First-principles data

PdSe$_{2}$ (P6$_{3}$/mmc); PET-OMat-S (machine-learned potential) (remark: doubtful: it includes the strain energy of another functional's geometry); energy relative to the Pbca structure 248.0 meV/atom
In$_{2}$O$_{3}$ (Pnma); PBE; energy relative to the Pbca structure 182.5 meV/atom
TiO$_{2}$ (Pnma); revTPSS (remark: doubtful: it includes the strain energy of another functional's geometry); energy relative to the Pbca structure 76.83 meV/atom
CdSb (F-43m); PET-OMat-S (machine-learned potential); energy relative to the Pbca structure 206.6 meV/atom